Q: What does HSE06 + spin-orbit coupling give for n-type conduction in MgF2 (space group Pa-3)?
A: The Seebeck coefficient at 600 K (doping 1e+18 per cm³) is -496 μV/K, the Seebeck coefficient at 600 K (doping 1e+19 per cm³) is -300 μV/K and the Seebeck coefficient at 600 K (doping 1e+20 per cm³) is -126 μV/K.

Task: estimate the r²SCAN result for Ca3Sc2Si3O12 (space group Ia-3d).
Answer: highest phonon frequency 995 cm-1, mean phonon frequency 442 cm-1, Debye temperature of the mean phonon frequency 848 K, widest phonon gap 185 cm-1, zero point energy 82.3 meV/atom and isochoric specific heat at 298 K 0.708 J/(g K)

Q: What does r²SCAN+U and HSE06 give for LaMnTeO6 (space group C2/c)?
A: The strongest infrared line is 503 cm-1, the strongest infrared line's intensity is 1172 km/mol, the total infrared intensity is 7155 km/mol and the highest polar longitudinal frequency is 756 cm-1.

Q: What does r²SCAN give for Ba2SnS3F2 (space group Pnma) (at 600 K)?
A: The lattice thermal conductivity within one 100 nm grain (a) is 1.2 W/(m K), the lattice thermal conductivity within one 100 nm grain (b) is 0.95 W/(m K) and the lattice thermal conductivity within one 100 nm grain (c) is 0.84 W/(m K).

Q: What does r²SCAN give for alpha-HC(NH2)2SnI3 (space group Amm2)?
A: The refractive indices for light polarised (along a) is 2.602, the refractive indices for light polarised (along b) is 2.482 and the refractive indices for light polarised (along c) is 2.529.

Task: estimate the r²SCAN result for ZnCoON (space group P4/nmm) (at 600 kelvin).
Answer: cubic forces at classical thermal displacements percent of harmonic 28, four phonon percent of heat carrying phonons scattering 18 and tunnelling percent of conductivity 4

Task: estimate the r²SCAN result for In15SnO24 (space group C2).
Answer: formation energy -1.83 eV/atom

Q: What does r²SCAN give for Cu2MgSiSe3S (space group Cm) (remark: signs depend on the cell's orientation)?
A: The electrons' part of the Pockels coefficient (r42) is -0.88 pm/V, the electrons' part of the Pockels coefficient (r51) is 0.67 pm/V, the electrons' part of the Pockels coefficient (r23) is -0.95 pm/V, the electrons' part of the Pockels coefficient (r13) is 0.74 pm/V, the electrons' part of the Pockels coefficient (r33) is -0.41 pm/V and the electrons' part of the Pockels coefficient (r62) is 0.08 pm/V.